Formula; System; Theory; Remark; Result
additional O atom in a-Ru37Ta37N26; mean over cells, without zero-point energy; RPBE on rescaled r2SCAN geometries; "not checked against measurements; a learned potential made the glass"; absorption energy per atom at the most stable site relative to triplet-state O2 gas -2.73 eV
amorphous SiO2 (densified); one He atom; r2SCAN+rVV10; "not checked against measurements; the glass is a bond-switching model"; "overall permeation barrier along the optimal minimum-energy path (MEP) through the glass, referenced to the isolated gas species (5-cell median) 0.49 eV; ZPE-corrected permeation barrier (highest point on the lowest-barrier path through the glass, relative to the free gas, median of 5 cells) 0.54 eV; overall diffusion barrier along the optimal minimum-energy path (MEP) through the glass, referenced to the lowest-energy site (5-cell median) 0.52 eV; activation energy for diffusion with ZPE correction (peak of the most favourable route through the glass, measured from the lowest-energy site, median across 5 cells) 0.55 eV"
[Mn(C2H4O7P2)(H2O)4]2- in aqueous media; "octahedral, sextet, ligand bound by 2 phosphoryl O, protonated at alcohol O; ligand, in any protonation state: 1-hydroxyethane-1,1-diphosphonate"; ωB97M-V/SMD//B3LYP-D4 with no outer waters; -; "intrinsic atomic orbital partial charge on manganese 1.43 e; intrinsic atomic orbital charge on the 1-hydroxyethane-1,1-diphosphonate ligand -3.48 e; average IAO charge per water ligand 0.01 e; max q_IAO(H) 0.429 e; integrated spin density on Mn 4.79"
Sn solute at the Cu(111)∥BLG coincidence-lattice interface; one solute atom per 0.66 nm², matched at 12:13 surface cells, rotated by 16.1°, graphene strained by -1.5% and -1.5%; r2SCAN+rVV10; "not checked against measurements; an idealized interface, with no sites tried inside the graphene"; segregation energy at the preferred site with respect to the substitutional position in bulk Cu (negative = exothermic) -1.19 eV
zinc-blende SiC (3C, F-43m) containing 7.6×10²⁰ Sb atoms/cm³ in place of 1.56% of the C atoms; periodic array of neutral dopants, at the undoped r2SCAN lattice, no spin-orbit coupling; HSE06 on r2SCAN geometries; this method missed its lab check; "m*_opt (electrons) 0.329 m_e; ħω_p 1.78 eV"
otherwise H-passivated Si(001)-2×1 surface with rebonded SB steps; reaction GaCl3(g) → GaCl2* + Cl* (dissociative adsorption) at the two atoms of the upper terrace's last dimer (bare Si and bare Si), 4.73 nm² cell; r2SCAN+rVV10; not checked against measurements; "E_ads before reaction (negative = bound) -1.67 eV; reaction energy relative to the separated reactants -2.75 eV"
hydroxylated ZrO2(-111) in the monoclinic phase, with 4.5 bridging OH/nm²; "bis(ethylcyclopentadienyl)ruthenium adsorbed on a full inhibitor layer of 3-hexyne (bound by hexyne + H* → C6H11*; 3.0 per nm²), 1.33 nm² cell"; HSE06-D3(BJ)//r2SCAN+rVV10; not checked against measurements; adsorption energy of the intact molecule, negative when bound -0.69 eV
Cl ligand transfer (C5H5)TiCl3(a) + AlH(CH3)2(a) → (C5H5)TiCl2(a) + AlH(CH3)2Cl(a) on the (110) face of Al3Ti terminated by aluminum; -; harmonic transition-state theory on RPBE//rev-vdW-DF2; -; "log₁₀(k_1/s⁻¹), forward step, per site with θ = 1 for each adsorbed reactant, T = 200 °C 1.9; log₁₀(k_1/s⁻¹), forward step, per site with θ = 1 for each adsorbed reactant, T = 300 °C 3.4; log₁₀(k_1/s⁻¹), forward step, per site with θ = 1 for each adsorbed reactant, T = 400 °C 4.6; log10 of the reverse rate constant in s⁻¹ at 300 °C, per site at unit coverages 1.4"
surface-hydroxylated m-HfO2(-111) (2.3 OH_t and 2.3 OH_br per nm²); "C atom (in C5H13O2Si; bonded to 3 H and C) of the adsorbed product of the step O-H* + Si(nPr)(OMe)3 → O-Si(nPr)(OMe)2* + MeOH, coverage 0.76 per nm²"; r2SCAN ΔSCF on r2SCAN+rVV10 geometries; "its lab check passed, but had no case like this; the product may have lower forms"; binding energy E_b of the carbon 1s level with respect to the vacuum level of the surface without adsorbates (calibrated to one measured line) 289.91 eV
InGaZnO4 in the amorphous state; "In atom (bonded to 6 O; 2.68 Å from the defect) at interstitial H (charge -1; as a hydroxyl; nearest metals Zn at 2.2 Å, Zn at 2.3 Å, Ga at 2.4 Å, In at 2.7 Å and In at 3.0 Å)"; HSE06 on r2SCAN geometries; "such values missed their lab check, which had only other elements; a learned potential made the glass; it may ionize in a larger cell; metals trap two of the electrons, and in HSE06 such forms are almost never as stable as charge +1; includes a lasting rearrangement of the glass"; C_Q(¹¹⁵In) -235 MHz
reaction Ru(Me-amd)2(CO)2* + O* → Ru(Me-amd)(CO)2* + CH3NC(CH3)(O)NCH3* on Ru(0001); Me-amd: N,N'-dimethylacetamidinate; optB88-vdW//rev-vdW-DF2; this method puts whole depositions too far uphill; Δ_rE for separately adsorbed species -0.41 eV
otherwise adsorbate-free Si(001)-(2×1); reaction H* + Br* → HBr(g) (recombinative desorption) at the two atoms of one dimer (Si-H and Ge-Br), 2.36 nm² cell; RPBE//r2SCAN+rVV10; "r2SCAN+rVV10 missed its lab check on barriers; a lower path may exist; no saddle was found"; E_act 1.84 eV
rutile SnO2; silicon on the tin site, in its lowest form at each charge; DFT-HSE06; "the supercell may bias an open shell's anisotropy; not checked against measurements"; "formation enthalpy change ΔH_f of the defect (q = +1, E_F = E_VBM) at -1.5% hydrostatic volumetric strain -234 meV; formation enthalpy change ΔH_f of the defect (q = +1, E_F = E_VBM) at +1.5% hydrostatic volumetric strain 212 meV; strain-induced shift in formation energy under -2% in-plane biaxial strain on (001), q = +1, E_F = E_VBM -320 meV; strain-induced shift in formation energy under +2% in-plane biaxial strain on (001), q = +1, E_F = E_VBM 152 meV; ΔE^f (q = +1, E_F = E_v, σ ∥ [100], ε = -1%) -30 meV; ΔE^f (q = +1, E_F = E_v, σ ∥ [100], ε = +1%) 24 meV"
a-InGaZnO (In:Ga:Zn = 4:1:1); "In atom (with a share of the trapped electrons; neighbours O at 2.17, 2.24, 2.39 and 2.42 Å; nearest metal In at 3.04 Å; 3.83 Å from the defect) at interstitial H (charge -1; as a hydroxyl; nearest metals Ga at 2.4 Å, In at 2.6 Å, In at 2.7 Å, In at 2.8 Å and In at 3.2 Å)"; HSE06 ΔSCF on r2SCAN geometries; "not checked against measurements; a learned potential made the glass; metals trap two of the electrons, and in HSE06 such forms are almost never as stable as charge +1; includes a lasting rearrangement of the glass; without the cell's charged background, about 0.2 eV higher per unit of positive charge"; ΔBE(In 3d) relative to the In mean in the defect-free film -0.26 eV
a Si dangling bond (backed by two O and one Si) near the interface of SiO2 on Si(001) (model 2); 0.9 Å into the amorphous SiO2 from interface 1, total charge +1, reaction: Si-H + H on an anion → bare Si + H2; DFT-r2SCAN; "one path at one site in one model; the bonds that change differ from those named; the reactants have a lower arrangement; the same calculation in HSE06 missed its lab check"; reactant-state energy measured from the separated neutral dangling bond, H2 in vacuum and a hole at the valence band maximum of silicon -0.19 eV
the reaction CHCHCHO* → CHCHCO* + H* on Cu(111); -; harmonic transition-state theory on rev-vdW-DF2; this method missed its lab check on barriers; "log10 k_fwd (s⁻¹) at 200 °C 5.5; log10 k_fwd (s⁻¹) at 300 °C 6.8; log10 k_fwd (s⁻¹) at 400 °C 7.8; log10 of the reverse rate constant in s⁻¹ at 300 °C, per site at unit coverages 9.7"